Calculated properties

optB86b-vdW on r2SCAN geometries gives indium diffusing by the vacancy mechanism in niobium nitride (NbN) in P-6m2 (on Nb's site, paired with a vacancy of Nb, rich limits set by the pure elements or spontaneous vacancies, ignoring other compounds) (remark: the same calculation in r2SCAN missed its lab check; diffusion in real samples may be far faster) a Nb-rich activation energy for diffusion via equilibrium vacancies of 6.33 eV and a N-rich activation energy for diffusion via equilibrium vacancies of 3.66 eV. PBEsol on r2SCAN geometries gives Pd migration by the vacancy mechanism in ZrN in Fm-3m (on N's site, paired with a vacancy of N, rich limits set by the pure elements or spontaneous vacancies, ignoring other compounds) (remark: the same calculation in r2SCAN missed its lab check; diffusion in real samples may be far faster) a Zr-rich activation energy for diffusion via equilibrium vacancies of 3.37 eV and a N-rich activation energy for diffusion via equilibrium vacancies of 6.34 eV. DFT-r2SCAN predicts that bismuth diffusing by the vacancy mechanism in aluminum (Al) in Fm-3m (on Al's site, paired with a vacancy of Al) (remark: this method missed its lab check on differences between solutes) has an Ea for diffusion, equilibrium cv of 1.03 eV and a Q at fixed vacancy concentration of 0.30 eV. optB86b-vdW on r2SCAN geometries predicts that lithium diffusing by the vacancy mechanism in gold (Au) in Fm-3m (on Au's site, paired with a vacancy of Au) (remark: the same calculation in r2SCAN missed its lab check on differences between solutes) has an Ea for diffusion, equilibrium cv of 1.23 eV and a Q at fixed vacancy concentration of 0.61 eV. RPBE on r2SCAN geometries predicts that platinum diffusing by the vacancy mechanism in hafnium carbide (HfC) in Fm-3m (on C's site, paired with a vacancy of C, rich limits set by the pure elements or spontaneous vacancies, ignoring other compounds) (remark: the same calculation in r2SCAN missed its lab check; diffusion in real samples may be far faster) has a Hf-rich activation energy for diffusion via equilibrium vacancies of 3.47 eV and a C-rich activation energy for diffusion via equilibrium vacancies of 4.59 eV. RPBE on r2SCAN geometries predicts that platinum diffusing by the vacancy mechanism in ditungsten carbide (W2C) in P-31m (on W's site, paired with a vacancy of W, rich limits set by the pure elements or spontaneous vacancies, ignoring other compounds) (remark: the same calculation in r2SCAN missed its lab check; diffusion in real samples may be far faster) has a W-rich activation energy for diffusion via equilibrium vacancies of 3.95 eV and a C-rich activation energy for diffusion via equilibrium vacancies of 3.90 eV. PBEsol on r2SCAN geometries gives bismuth diffusing by the vacancy mechanism in niobium (Nb) in Im-3m (on Nb's site, paired with a vacancy of Nb) (remark: the same calculation in r2SCAN missed its lab check on differences between solutes) an Ea for diffusion, equilibrium cv of 3.22 eV and a Q at fixed vacancy concentration of 0.36 eV. optB86b-vdW on r2SCAN geometries predicts that rhodium diffusing by the vacancy mechanism in tantalum carbide (TaC) in Fm-3m (on C's site, paired with a vacancy of C, rich limits set by the pure elements or spontaneous vacancies, ignoring other compounds) (remark: the same calculation in r2SCAN missed its lab check; diffusion in real samples may be far faster) has a Ta-rich activation energy for diffusion via equilibrium vacancies of 2.91 eV and a C-rich activation energy for diffusion via equilibrium vacancies of 3.50 eV. RPBE on r2SCAN geometries gives iridium diffusing by the vacancy mechanism in titanium carbide (TiC) in Fm-3m (on Ti's site, paired with a vacancy of Ti, rich limits set by the pure elements or spontaneous vacancies, ignoring other compounds) (remark: the same calculation in r2SCAN missed its lab check; diffusion in real samples may be far faster) a Ti-rich activation energy for diffusion via equilibrium vacancies of 9.65 eV and a C-rich activation energy for diffusion via equilibrium vacancies of 9.15 eV. DFT-r2SCAN predicts that potassium diffusing by the vacancy mechanism in niobium disilicide (NbSi2) in P6222 (on Si's site, paired with a vacancy of Si, rich limits set by the pure elements or spontaneous vacancies, ignoring other compounds) (remark: this method missed its lab check; diffusion in real samples may be far faster) has a Nb-rich activation energy for diffusion via equilibrium vacancies of 1.72 eV and a Si-rich activation energy for diffusion via equilibrium vacancies of 2.52 eV. optB86b-vdW on r2SCAN geometries gives Hf migration by the vacancy mechanism in TiB2 in P6/mmm (on Ti's site, paired with a vacancy of Ti, rich limits set by the pure elements or spontaneous vacancies, ignoring other compounds) (remark: the same calculation in r2SCAN missed its lab check; may not be converged with the cell's size; diffusion in real samples may be far faster) a Ti-rich activation energy for diffusion via equilibrium vacancies of 11.72 eV and a B-rich activation energy for diffusion via equilibrium vacancies of 8.43 eV. optB86b-vdW on r2SCAN geometries gives nickel diffusing by the vacancy mechanism in tungsten (W) in Pm-3n (on W's site, paired with a vacancy of W) (remark: the same calculation in r2SCAN missed its lab check on differences between solutes) an Ea for diffusion, equilibrium cv of 6.28 eV and a Q at fixed vacancy concentration of 2.67 eV. optB86b-vdW on r2SCAN geometries predicts that scandium diffusing by the vacancy mechanism in zirconium disilicide (ZrSi2) in Cmcm (on Zr's site, paired with a vacancy of Zr, axes c < a < b, rich limits set by the pure elements or spontaneous vacancies, ignoring other compounds) (remark: the same calculation in r2SCAN missed its lab check; diffusion in real samples may be far faster) has a Zr-rich activation energy for diffusion via equilibrium vacancies of 8.58 eV and a Si-rich activation energy for diffusion via equilibrium vacancies of 6.57 eV. RPBE on r2SCAN geometries gives Si migration by the vacancy mechanism in OsAl in Pm-3m (on Al's site, paired with a vacancy of Al, rich limits set by the pure elements or spontaneous vacancies, ignoring other compounds) (remark: the same calculation in r2SCAN missed its lab check; an upper bound; diffusion in real samples may be far faster) an Os-rich activation energy for diffusion via equilibrium vacancies of 5.49 eV and an Al-rich activation energy for diffusion via equilibrium vacancies of 6.22 eV. DFT-r2SCAN predicts that rhodium diffusing by the vacancy mechanism in Ti2AlN in P63/mmc (on Al's site, paired with a vacancy of Al) (remark: this method missed its lab check; diffusion in real samples may be far faster) has a diffusion activation energy at the equilibrium vacancy concentration, bulk Al reference of 4.13 eV. PBEsol on r2SCAN geometries predicts that Pd migration by the vacancy mechanism in Nb2N in P-31m (on Nb's site, paired with a vacancy of Nb, rich limits set by the pure elements or spontaneous vacancies, ignoring other compounds) (remark: the same calculation in r2SCAN missed its lab check; diffusion in real samples may be far faster) has a Nb-rich activation energy for diffusion via equilibrium vacancies of 6.02 eV and a N-rich activation energy for diffusion via equilibrium vacancies of 4.41 eV. optB86b-vdW on r2SCAN geometries gives calcium diffusing by the vacancy mechanism in Ru2Al3 in I4/mmm (on Al's site, paired with a vacancy of Al, rich limits set by the pure elements or spontaneous vacancies, ignoring other compounds) (remark: the same calculation in r2SCAN missed its lab check; an upper bound; diffusion in real samples may be far faster) a Ru-rich activation energy for diffusion via equilibrium vacancies of 2.85 eV and an Al-rich activation energy for diffusion via equilibrium vacancies of 3.96 eV. optB86b-vdW on r2SCAN geometries gives iridium diffusing by the vacancy mechanism in tungsten disilicide (WSi2) in I4/mmm (on W's site, paired with a vacancy of W, rich limits set by the pure elements or spontaneous vacancies, ignoring other compounds) (remark: the same calculation in r2SCAN missed its lab check; may not be converged with the cell's size; an upper bound; diffusion in real samples may be far faster) a W-rich activation energy for diffusion via equilibrium vacancies of 8.92 eV and a Si-rich activation energy for diffusion via equilibrium vacancies of 8.00 eV. RPBE on r2SCAN geometries gives lithium diffusing by the vacancy mechanism in hafnium diboride (HfB2) in P6/mmm (on Hf's site, paired with a vacancy of Hf, rich limits set by the pure elements or spontaneous vacancies, ignoring other compounds) (remark: the same calculation in r2SCAN missed its lab check; may not be converged with the cell's size; diffusion in real samples may be far faster) a Hf-rich activation energy for diffusion via equilibrium vacancies of 9.55 eV and a B-rich activation energy for diffusion via equilibrium vacancies of 6.61 eV. RPBE on r2SCAN geometries predicts that titanium diffusing by the vacancy mechanism in ScAl in Pm-3m (on Sc's site, paired with a vacancy of Sc, rich limits set by the pure elements or spontaneous vacancies, ignoring other compounds) (remark: the same calculation in r2SCAN missed its lab check; the whole cell distorts, so it may depend on the cell's size; diffusion in real samples may be far faster) has a Sc-rich activation energy for diffusion via equilibrium vacancies of 2.44 eV and an Al-rich activation energy for diffusion via equilibrium vacancies of 1.58 eV. optB86b-vdW on r2SCAN geometries predicts that niobium diffusing by the vacancy mechanism in molybdenum mononitride (MoN) in Pnma (on Mo's site, paired with a vacancy of Mo, axes b < c < a, rich limits set by the pure elements or spontaneous vacancies, ignoring other compounds) (remark: the same calculation in r2SCAN missed its lab check; the perfect host can distort, which makes this less sure; diffusion in real samples may be far faster) has a Mo-rich activation energy for diffusion via equilibrium vacancies of 4.02 eV and a N-rich activation energy for diffusion via equilibrium vacancies of 2.95 eV. optB86b-vdW on r2SCAN geometries predicts that magnesium diffusing by the vacancy mechanism in molybdenum disilicide (MoSi2) in I4/mmm (on Si's site, paired with a vacancy of Si, rich limits set by the pure elements or spontaneous vacancies, ignoring other compounds) (remark: the same calculation in r2SCAN missed its lab check; may not be converged with the cell's size; diffusion in real samples may be far faster) has a Mo-rich activation energy for diffusion via equilibrium vacancies of 2.43 eV and a Si-rich activation energy for diffusion via equilibrium vacancies of 3.12 eV.